Simulation summary

a-Al2O3, surface OH number density = 7.2 per nm², etch step *Al + *OH + HCl(g) → *Al-Cl + H2O(g) (HCl turning OH into H2O), 1.11 nm² cell by r²SCAN+rVV10 (remark: one patch of a glass that a learned potential made; the surface is metastable, as it has a lower form) → r(Al–Cl) for the newly formed bond, product 2.14 Å